Simulation summary

Fr4Na4Te3Se (space group I4mm), +3% uniaxial strain along [110]
functional: HSE06 hybrid DFT
cell length a: 7.605 Å
unit cell dimension c: 16.95 Å
mass per unit volume: 4.900 g/cm^3
mean nearest-neighbour (NN) spacing: 3.339 Å
shortest Te nearest-neighbour distance: 3.144 Å
longest center-to-vertex distance in the Te coordination polyhedron: 3.239 Å

Pd3Zn (space group P-6m2), on the lattice of Cu3Zn
functional: r2SCAN meta-GGA
DOS near EF (about ±0.2 eV): 0.654 states/eV per atom
avg. Fermi velocity vF: 5.164 10⁵ m/s
ħω_p (directional average): 7.526 eV
ab-plane unscreened plasma frequency: 7.994 eV
ωp ∥ c: 6.489 eV
orientationally averaged ρλ figure of merit: 6.830 10⁻¹⁶ Ω m²

Zn3PI3 (space group Pm), -1.2% uniaxial strain along [100]
functional: r2SCAN meta-GGA
atomic volume: 29.8 Å³/atom

Cd3ZnTe4 (space group Amm2)
functional: bond-order (force field)
remark: without LO-TO splitting
highest optical phonon frequency at Γ: 223 1/cm